Calculated properties

PtAg3 [Pm-3m], +3% uniaxial strain along [111], other dimensions held; r2SCAN+SOC; density of states within about 0.2 eV of the Fermi level 0.298 states/eV per atom; mean Fermi velocity 9.016 10⁵ m/s; energy relative to the unstrained cell 9.090 meV/atom; uniaxial stress, positive in tension 5.594 GPa
half-Heusler ErPtBi, constrained to the ErPtSb lattice; rVV10+U; density of states within about 0.2 eV of the Fermi level 0.054 states/eV per atom; spin polarisation near the Fermi level -8.44 %; largest spin moment on one atom 3.022 μB
BaCu₂Sn [R3̄m]; rev-vdW-DF2; density of states within about 0.2 eV of the Fermi level 0.386 states/eV per atom; mean Fermi velocity 6.399 10⁵ m/s
AgIr2Sn2 [P-3m1]; vdW-DF-cx; density of states within about 0.2 eV of the Fermi level 0.492 states/eV per atom
BaMgAl [I4/mmm], under uniaxial strain of -1% in the [110] direction; HSEsol; density of states within about 0.2 eV of the Fermi level 0.548 states/eV per atom; energy relative to the unstrained cell 0.412 meV/atom; uniaxial stress, positive in tension -0.499 GPa
TiTa₂W₃ [P4/mmm]; AM05; density of states within about 0.2 eV of the Fermi level 1.058 states/eV per atom
Ti₂AlN [R3m]; r2SCAN; density of states within about 0.2 eV of the Fermi level 0.440 states/eV per atom; mean Fermi velocity 3.799 10⁵ m/s; Drude plasma energy (mean over directions) 3.867 eV; Drude plasma energy (in the basal plane) 4.267 eV; Drude plasma energy (along c) 2.904 eV; resistivity times mean free path, ρλ (mean over directions) 14.33 10⁻¹⁶ Ω m²
L10 VIr [P4/mmm]; HSE06; density of states within about 0.2 eV of the Fermi level 0.758 states/eV per atom; mean Fermi velocity 5.911 10⁵ m/s
inverse perovskite Er₃InN; PBEsol; density of states within about 0.2 eV of the Fermi level 2.641 states/eV per atom; spin polarisation near the Fermi level -92.63 %; largest spin moment on one atom 2.557 μB
LiMgPtSb [F4̄3m]; PBEsol; density of states within about 0.2 eV of the Fermi level 0.122 states/eV per atom
Ti₆PtAs₂ [P6̄2m]; LDA; density of states within about 0.2 eV of the Fermi level 0.758 states/eV per atom
Re3Al2Si4 [C2]; vdW-DF3-opt1; density of states within about 0.2 eV of the Fermi level 0.290 states/eV per atom
Co2MnAl [P4/mmm]; LDA (VWN); density of states within about 0.2 eV of the Fermi level 0.493 states/eV per atom; mean Fermi velocity 2.774 10⁵ m/s; spin polarisation near the Fermi level 80.54 %; largest spin moment on one atom 2.646 μB
YMo₂Al₄ [I4/mmm]; TPSS; density of states within about 0.2 eV of the Fermi level 0.492 states/eV per atom
MoRuNiAl [F4̄3m]; rMS-RPBEl; density of states within about 0.2 eV of the Fermi level 0.995 states/eV per atom; mean Fermi velocity 2.145 10⁵ m/s; spin polarisation near the Fermi level -62.26 %; largest spin moment on one atom 0.595 μB
YNi₃Au₂ [P6/mmm], constrained to the YNi₃Cu₂ lattice; PBEsol; density of states within about 0.2 eV of the Fermi level 0.916 states/eV per atom; largest spin moment on one atom 0.000 μB
MgPtCuSn [F4̄3m]; WC; density of states within about 0.2 eV of the Fermi level 0.263 states/eV per atom; mean Fermi velocity 10.51 10⁵ m/s
Co2HfGa [P4/mmm]; r2SCAN; density of states within about 0.2 eV of the Fermi level 0.599 states/eV per atom; mean Fermi velocity 3.277 10⁵ m/s
TaSnSi₂CGe₃ [Cm]; HISS; density of states within about 0.2 eV of the Fermi level 0.237 states/eV per atom
Zn₄CuSi [P4/mmm]; AM05; density of states within about 0.2 eV of the Fermi level 0.260 states/eV per atom
HfZrTa2Ge2 [I4mm], +0.5% uniaxial strain along [110]; r2SCAN; density of states within about 0.2 eV of the Fermi level 0.402 states/eV per atom; energy relative to the unstrained cell 0.498 meV/atom; uniaxial stress, positive in tension 1.613 GPa
NbWAu₂ [Pmmm]; HSE06; density of states within about 0.2 eV of the Fermi level 0.694 states/eV per atom; mean Fermi velocity 5.343 10⁵ m/s
VZrCN [R3m]; HSE06; density of states within about 0.2 eV of the Fermi level 0.320 states/eV per atom; mean Fermi velocity 5.298 10⁵ m/s; shear modulus (Hill average) 186.2 GPa; Young's modulus (Hill average) 459.1 GPa; elastic constant C11 519.3 GPa; elastic constant C12 161.7 GPa
TiCu₂Zn [Fm3̄m]; PBEsol; density of states within about 0.2 eV of the Fermi level 0.425 states/eV per atom; mean Fermi velocity 4.340 10⁵ m/s; Drude plasma energy (mean over directions) 4.164 eV; resistivity times mean free path, ρλ (mean over directions) 13.56 10⁻¹⁶ Ω m²
Sc₄Au₃In [R3̄m]; SOGGA; density of states within about 0.2 eV of the Fermi level 0.802 states/eV per atom
Au2CuSn [R3m]; SG4; density of states within about 0.2 eV of the Fermi level 0.348 states/eV per atom; mean Fermi velocity 9.687 10⁵ m/s
L12-ordered Ni₃Co; WC; density of states within about 0.2 eV of the Fermi level 1.524 states/eV per atom; mean Fermi velocity 2.208 10⁵ m/s; spin polarisation near the Fermi level -79.91 %; largest spin moment on one atom 1.778 μB [experiment: Ni3Co (Fm-3m): ordered moment = 1.9 μB (for Co, neutron diffraction)]
Ca₂RuIrGaSi [Pmm2], shear strain of +2.25% between the [010] and [100] directions; LAK; density of states within about 0.2 eV of the Fermi level 0.260 states/eV per atom
TiTaAu [P4/nmm]; LDA; density of states within about 0.2 eV of the Fermi level 0.894 states/eV per atom
Cu₂Ag₃ [Immm]; r2SCAN; density of states within about 0.2 eV of the Fermi level 0.253 states/eV per atom
BaCdPt₂Ga [I4̄m2]; OFR2; density of states within about 0.2 eV of the Fermi level 0.477 states/eV per atom
Zr₂RuZn [P4/mmm]; HSE06; density of states within about 0.2 eV of the Fermi level 0.245 states/eV per atom